First-principles data

Calculations on the Ge(OH)$_2$F-OSiH$_3$ + OH⁻ reaction (aqueous, Ge-O cleavage, SiGe oxide cluster model) (3 further explicit waters, etchant at 1 mol/L, associative path) with PBE0-D3(BJ)/SMD//B3LYP-D4 (remark: this method missed its lab check) yield a free-energy difference at 25 °C (first intermediate, an adduct, minus separated reactants) of -2.4 kJ mol⁻¹, a Gibbs free energy of the second transition state (H transfer) relative to the separated reactants at 25 °C of 5.0 kJ mol⁻¹, a relative free energy at 25 °C of the adduct formed as the second intermediate, with the sum of the isolated reactants set to zero of 3.3 kJ mol⁻¹, an Int3 adduct free energy vs. free reactants (25 °C) of -55.9 kJ mol⁻¹ and a Gibbs free energy change at 25 °C on going from the separated reactants to transition state 4 (breaking of the Ge-O bond) of -12.0 kJ mol⁻¹.
With PBE0-D3(BJ)/SMD//B3LYP-D4, we obtain for OH⁻ attack on a SiF$_3$-Ge(GeH$_3$)$_3$ cluster representing SiGe with Si–Ge bond rupture in aqueous medium (3 further explicit waters, etchant at 1 mol/L, associative path) (remark: this method missed its lab check) a free-energy difference at 25 °C (first intermediate, an adduct, minus separated reactants) of -60.1 kJ mol⁻¹, a relative free energy of TS2 at 25 °C (Si-Ge cleavage, separated reactants taken as zero) of -36.8 kJ mol⁻¹, a G(INT2) − G(separated reactants) at 25 °C (bond broken, new group on the center) of -45.6 kJ mol⁻¹, a ΔG(TS3, Si–O formation) vs. separated reactants at 25 °C of -36.2 kJ mol⁻¹, an INT3 free energy at 25 °C referenced to infinitely separated reactants (after bond scission, with a new group on the reaction center) of -53.3 kJ mol⁻¹ and a G(TS4) − G(separated reactants) for H transfer at 25 °C of -44.2 kJ mol⁻¹.
With r2SCAN-D4/SMD//B3LYP-D4, we obtain for B-N bond hydrolysis of B(OH)$_2$-NHBH$_2$ (BN cluster model) in water (3 further explicit waters, in pure water, associative path) (remark: this method missed its lab check; a structure keeps a stray imaginary mode) a free-energy difference at 25 °C (first intermediate, an adduct, minus separated reactants) of 39.7 kJ mol⁻¹.
With ωB97M-V/C-PCM//B3LYP-D4, we obtain for aqueous-phase Si–N bond scission by HF + H$_3$O⁺ in the SiCN model cluster Si(NH$_2$)$_3$-N(CH$_3$)SiH$_3$ (3 further explicit waters, etchant at 1 mol/L, its parts already together, associative path) (remark: this method missed its lab check) a free-energy difference at 25 °C (first intermediate, an adduct, minus separated reactants) of -51.8 kJ mol⁻¹, a G(TS2, 2 H transfers) − G(separated reactants) at 25 °C of -50.3 kJ mol⁻¹ and an Int3 adduct free energy vs. free reactants (25 °C) of -95.7 kJ mol⁻¹.
With PBE0-D3(BJ)/SMD//B3LYP-D4, we obtain for the aqueous cleavage of the Ge-O bond of Ge(OH)2F-OSiH3 (a cluster model of SiGe's oxide) by H3PO4 (3 further explicit waters, etchant at 1 mol/L, associative path) (remark: this method missed its lab check) a free-energy difference at 25 °C (first intermediate, an adduct, minus separated reactants) of -11.7 kJ mol⁻¹.
Calculations on the SiF$_3$-C$_6$H$_5$ cluster (modelling a low-k film, as deposited or after a plasma) undergoing Si-C bond cleavage by OH⁻ in water (3 further explicit waters, etchant at 1 mol/L, associative path) with ωB97M-V/SMD//B3LYP-D4 (remark: this method missed its lab check) yield a free-energy difference at 25 °C (first intermediate, an adduct, minus separated reactants) of -66.3 kJ mol⁻¹, a Gibbs free energy of TS2 (Si–O bond formation) relative to the separated reactants at 25 °C of -27.6 kJ mol⁻¹, a relative free energy at 25 °C of the adduct formed as the second intermediate, with the sum of the isolated reactants set to zero of -27.9 kJ mol⁻¹, a TS3 ΔG relative to infinitely separated reactants, Si-C cleavage and H transfer, 25 °C of 65.6 kJ mol⁻¹ and a ΔG of the product complex vs. separated reactants (25 °C) of -166.0 kJ mol⁻¹.
Calculations on the aqueous cleavage of the Si-N bond of Si(NHSiH3)F2-NHSiH3 (a cluster model of silicon nitride) by water (helped by H3PO4) (3 further explicit waters, etchant at 1 mol/L, associative path) with ωB97M-V/C-PCM//B3LYP-D4 (remark: this method missed its lab check) yield a free-energy difference at 25 °C (first intermediate, an adduct, minus separated reactants) of 26.2 kJ mol⁻¹.
Calculations on the aqueous cleavage of the Si-O bond of SiF3-OPO(OH)2 (a cluster model of phosphosilicate glass) by acid hydrolysis with H3O⁺ (3 further explicit waters, etchant at 1 mol/L, associative path) with ωB97M-V/SMD//B3LYP-D4 (remark: this method missed its lab check; probably too high, as the hydronium must stay beside the bond) yield a free-energy difference at 25 °C (first intermediate, an adduct, minus separated reactants) of 6.5 kJ mol⁻¹.
Calculations on the rupture of the Si–F bond in Si(OH)$_3$-F by hydrolysis in aqueous medium with H$_3$PO$_4$ as promoter (3 further explicit waters, etchant at 1 mol/L, associative path) with r2SCAN-D4/SMD//B3LYP-D4 (remark: this method missed its lab check) yield a free-energy difference at 25 °C (first intermediate, an adduct, minus separated reactants) of 30.9 kJ mol⁻¹ and a ΔG of the product complex vs. separated reactants (25 °C) of 20.1 kJ mol⁻¹.